Calculated properties

With rev-vdW-DF2, we obtain for CH₃C(C)C(C)CH₂(ads) → CH₂C(C)C(C)CH₂(ads) + H(ads) on the Ru(0001) surface (remark: this method missed its lab check) an activation energy from the adsorbed reactant of 0.90 eV.
Calculations on HN(CH₃)₂(ads) → N(CH₃)₂(ads) + H(ads) on the Mo(321) surface with RPBE//rev-vdW-DF2 yield an activation energy from the adsorbed reactant of 0.80 eV and an energy of the activated complex relative to the reactant in the gas phase of 0.09 eV.